Simulation summary

## RaGaAs (P3m1), (11-20) face, slab thickness = 8.7 Å
PBEsol results
conduction band minimum below the vacuum level: 3.00 eV

## ordered WS1.5Te0.5, Se_S defect (site 2 of 3) in a sheet, 16.7% Se substitution
r²SCAN+rVV10 results
remark: doubtful
conduction band minimum below the vacuum level: 4.38 eV

## RbC (Pnma), (010) surface, 9.4 Å film
HISS+SOC results
conduction band minimum below the vacuum level: 0.54 eV

## V3PO7, (11-20) surface slab, ≈8-Å-thick layer, indices in the ordered crystal's lattice basis
HISS results
remark: doubtful: the k-points may have missed a band edge, or a crossing of bands
conduction band minimum below the vacuum level: 2.96 eV

## strontium tellurate, (100) surface slab, thickness ≈ 8 Å
PBEsol results
conduction band minimum below the vacuum level: 5.10 eV

## B3PAsSb (Cm), (0 1 0) face, slab thickness = 6.8 Å
HISS+SOC results
conduction band minimum below the vacuum level: 4.44 eV

## Ga4AlSb5 (I-4), (100) surface, 19.4 Å film
TASK results
conduction band minimum below the vacuum level: 3.66 eV

## Cs2In2As2S, (110) film, about 12 Å thick (on the ordered crystal's own axes), with Tl for the outermost Cs
PBEsol results
conduction band minimum below the vacuum level: 3.51 eV

## ZrSn2Se6, free-standing 2D crystal
HSE06 results
conduction band minimum below the vacuum level: 5.63 eV

## Mg2HgSe3 (Cc), (0 1 0) face, slab thickness = 12.7 Å
PBEsol results
conduction band minimum below the vacuum level: 4.43 eV

## KNaTeBr6 (P312), (11-20) face, slab thickness = 14.7 Å
HISS results
conduction band minimum below the vacuum level: 4.63 eV

## Pb4CdSTe4 (R-3m), (11-20) face, slab thickness = 8.8 Å
HSE12 results
conduction band minimum below the vacuum level: 3.47 eV

## K2CdSnS4 (I-4), (1 0 0) face, slab thickness = 7.2 Å
PBEsol results
conduction band minimum below the vacuum level: 3.89 eV

## MgAuBiTe3 (P21/m), (010) surface, 8.8 Å film
HSE06 results
conduction band minimum below the vacuum level: 4.03 eV

## RbAu2AsS4 (I222), (001) surface, 8.6 Å film
GAM results
conduction band minimum below the vacuum level: 3.68 eV

## ordered AlP0.8As0.2 (Cm), (0 1 0) face, slab thickness = 7.8 Å
LDA results
conduction band minimum below the vacuum level: 4.55 eV